Computed values

RPBE//rev-vdW-DF2 run on the reaction WOCl4(g) + CO(g) → W(s) + CO2(g) + 2 Cl2(g) (remark: this method missed its lab check, putting depositions too far uphill) finished: electronic reaction energy = 4.14 eV, reaction free energy with each gas at 1 bar (200 °C) = 3.67 eV, reaction free energy with each gas at 1 bar (300 °C) = 3.57 eV, reaction free energy with each gas at 1 bar (400 °C) = 3.47 eV
optB88-vdW//rev-vdW-DF2 run on reaction NiCp2(g) + 5 H2(g) → Ni(s) + 5 C2H4(g) (remark: this method missed its lab check, putting depositions too far uphill) finished: electronic reaction energy = -1.29 eV, reaction free energy with each gas at 1 bar (200 °C) = -0.68 eV, reaction free energy with each gas at 1 bar (300 °C) = -0.70 eV, reaction free energy with each gas at 1 bar (400 °C) = -0.70 eV
r2SCAN+rVV10//rev-vdW-DF2 run on reaction Co(tmeda)Cl2(g) + H2O(g) → Co(s) + tmeda(g) + 1/2 O2(g) + 2 HCl(g), tmeda: tetramethylethylenediamine (remark: this method missed its lab check, putting depositions too far uphill) finished: electronic reaction energy = 3.96 eV, reaction free energy with each gas at 1 bar (200 °C) = 2.75 eV, reaction free energy with each gas at 1 bar (300 °C) = 2.55 eV, reaction free energy with each gas at 1 bar (400 °C) = 2.35 eV
rev-vdW-DF2 run on reaction Cu(hfac)2(g) + 7 N2O(g) → Cu(s) + 5/2 CF4(g) + 7/2 CO2(g) + 4 CO(g) + 7 N2(g) + 2 HF(g), hfac: hexafluoroacetylacetonate (remark: this method missed its lab check, putting depositions too far uphill) finished: electronic reaction energy = -15.23 eV, reaction free energy with each gas at 1 bar (200 °C) = -24.09 eV, reaction free energy with each gas at 1 bar (300 °C) = -25.76 eV, reaction free energy with each gas at 1 bar (400 °C) = -27.43 eV
RPBE//rev-vdW-DF2 run on reaction Mo(C₆H₆)₂(g) + 6 NH₃(g) → Mo(s) + C₆H₆(g) + 6 HCN(g) + 9 H₂(g) (remark: this method missed its lab check, putting depositions too far uphill) finished: electronic reaction energy = 10.38 eV, reaction free energy with each gas at 1 bar (200 °C) = 2.32 eV, reaction free energy with each gas at 1 bar (300 °C) = 1.08 eV, reaction free energy with each gas at 1 bar (400 °C) = -0.19 eV
r2SCAN+rVV10//rev-vdW-DF2 run on the reaction Ir(cod)Cp(g) + 69/4 O2(g) → Ir(s) + 13 CO2(g) + 17/2 H2O(g), cod: 1,5-cyclooctadiene (remark: this method missed its lab check, putting depositions too far uphill) finished: electronic reaction energy = -71.53 eV, reaction free energy with each gas at 1 bar (200 °C) = -73.23 eV, reaction free energy with each gas at 1 bar (300 °C) = -73.67 eV, reaction free energy with each gas at 1 bar (400 °C) = -74.13 eV
rev-vdW-DF2 run on reaction Co(iPr-amd)2(g) + SiH3N(CH3)2(g) → CoSi(s) + CH3NCH2(g) + 4 CH3CCH(g) + 2 CH3CN(g) + 8 H2(g) + N2(g), iPr-amd: N,N'-diisopropylacetamidinate (remark: this method missed its lab check, putting depositions too far uphill) finished: electronic reaction energy = 12.66 eV, reaction free energy with each gas at 1 bar (200 °C) = 0.69 eV, reaction free energy with each gas at 1 bar (300 °C) = -1.35 eV, reaction free energy with each gas at 1 bar (400 °C) = -3.41 eV